DFT results

wurtzite GaN [P63mc], B on Ga's site next to interstitial F, charge 0, spin 1/2, about Cs symmetry, nucleus: N with 3 Ga at 1.90 to 1.92 Å and 1 F at 2.00 Å, with the most spin | r2SCAN on HSE06 geometries (remark: in a test radical the isotropic part was over 25% off the all-electron value) | a_iso(¹⁴N): 63.1 MHz | axial part b of the ¹⁴N hyperfine interaction (A∥ = a_iso + 2b): 41.1 MHz
hexagonal boron nitride, Al-on-B substitution, at the measured lattice, charge -1, spin 1/2, about Cs symmetry, nucleus: N with 2 B at 1.41 Å and 1 Al at 1.78 Å, 3.63 Å from the atom with the most spin, mean of 2 alike | PBEsol on HSE06 geometries (remark: this charge is never the stable one) | a_iso(¹⁴N): 3.41 MHz | axial part b of the ¹⁴N hyperfine interaction (A∥ = a_iso + 2b): 0.50 MHz | quadrupolar coupling constant CQ for nitrogen-14: -1.93 MHz | ∫(ρ↑ − ρ↓) dV over the atom's Voronoi cell: 0.009 electrons
w-aluminum nitride, Tc-on-Al substitution, charge -2, spin 2, about Cs symmetry, nucleus: N with 3 Al at 1.81 to 1.82 Å and 1 Tc at 2.28 Å, 2.28 Å from the atom with the most spin, mean of 2 alike | DFT-HSE06 | a_iso(¹⁴N): 3.41 MHz | axial part b of the ¹⁴N hyperfine interaction (A∥ = a_iso + 2b): -0.39 MHz | quadrupolar coupling constant CQ for nitrogen-14: -0.49 MHz | η: 0.85 | ∫(ρ↑ − ρ↓) dV over the atom's Voronoi cell: 0.102 electrons | net s-electron spin within the atom's projector augmented-wave sphere: 0.005 electrons
beta-Si3N4 [P63/m], Pd on Si's site, charge 0, spin 1, about C1 symmetry, nucleus: N with 2 Si at 1.68 to 1.69 Å and 1 Pd at 2.05 Å, 2.05 Å from the atom with the most spin | DD-PBE0 on HSE06 geometries (remark: the ground state is unsure) | a_iso(¹⁴N): 21.6 MHz | axial part b of the ¹⁴N hyperfine interaction (A∥ = a_iso + 2b): 6.81 MHz | quadrupolar coupling constant CQ for nitrogen-14: -2.56 MHz | ∫(ρ↑ − ρ↓) dV over the atom's Voronoi cell: 0.309 electrons
α-Al2O3 [R-3c], N on O's site next to Zr on Al's site, charge +1, spin 1/2, about C1 symmetry, nucleus: N with 3 Al at 1.91 to 2.05 Å and 1 Zr at 2.18 Å, part of the defect and with the most spin | r2SCAN on HSE06 geometries (remark: in a test radical the isotropic part was over 25% off the all-electron value) | a_iso(¹⁴N): 45.5 MHz | axial part b of the ¹⁴N hyperfine interaction (A∥ = a_iso + 2b): 37.6 MHz
orthorhombic hafnium oxide (HfO₂) [Pca2₁], pair made of a N-on-O substitution and a Ta-on-Hf substitution, charge +1, spin 1/2, on the O site with 3 Hf at a mean 2.10 Å, about C1 symmetry, nucleus: N with 1 Ta at 2.00 Å and 2 Hf at 2.25 to 2.26 Å, part of the defect and with the most spin | PBEsol on HSE06 geometries (remark: the electron may be partly the host's own) | a_iso(¹⁴N): 16.2 MHz | axial part b of the ¹⁴N hyperfine interaction (A∥ = a_iso + 2b): 32.6 MHz | quadrupolar coupling constant CQ for nitrogen-14: 5.13 MHz | ∫(ρ↑ − ρ↓) dV over the atom's Voronoi cell: 0.731 electrons
diamond-cubic Ge [Fd-3m], In on Ge's site next to N on Ge's site, at the measured lattice, charge -1, spin 1/2, about C3v symmetry, nucleus: N with 3 Ge at 2.05 to 2.06 Å and 1 In at 2.32 Å, part of the defect, 2.05 Å from the atom with the most spin | DD-PBE0 on HSE06 geometries (remark: the cell is far too small for this state; sensitive to the k-mesh) | a_iso(¹⁴N): 112 MHz | axial part b of the ¹⁴N hyperfine interaction (A∥ = a_iso + 2b): 0.51 MHz | quadrupolar coupling constant CQ for nitrogen-14: -1.69 MHz | ∫(ρ↑ − ρ↓) dV over the atom's Voronoi cell: 0.051 electrons
zinc-blende gallium arsenide, pair made of a N-on-As substitution and an O-on-As substitution, charge 0, spin 1/2, about Cs symmetry, nucleus: N with 4 Ga at 2.03 to 2.07 Å, part of the defect, 2.07 Å from the atom with the most spin | DD-PBE0 on HSE06 geometries (remark: this charge is never the stable one) | a_iso(¹⁴N): 33.5 MHz | axial part b of the ¹⁴N hyperfine interaction (A∥ = a_iso + 2b): 3.52 MHz | quadrupolar coupling constant CQ for nitrogen-14: -0.33 MHz | ∫(ρ↑ − ρ↓) dV over the atom's Voronoi cell: 0.083 electrons